- TiTaIr₂ (Pm, monoclinic), in the ZrTaIr₂ lattice: PBEsol+DMFT largest persistent d-electron local moment in the paramagnet 0.096 μ_B, maximum instantaneous local moment of a d shell 1.537 μ_B, mass enhancement m*/m 1.060
- MnCo₂Sn (Fm3̄m, cubic), +3% (001) biaxial strain: PBEsol+DMFT largest persistent d-electron local moment in the paramagnet 3.588 μ_B, maximum instantaneous local moment of a d shell 3.732 μ_B
- CaRu2GeP (I4mm): PBEsol+DMFT largest persistent d-electron local moment in the paramagnet 0.046 μ_B, maximum instantaneous local moment of a d shell 1.419 μ_B, mass enhancement m*/m 1.107
- VTaGe₄ (C2/m, monoclinic): PBEsol+DMFT largest persistent d-electron local moment in the paramagnet 0.178 μ_B, maximum instantaneous local moment of a d shell 1.900 μ_B, mass enhancement m*/m 1.145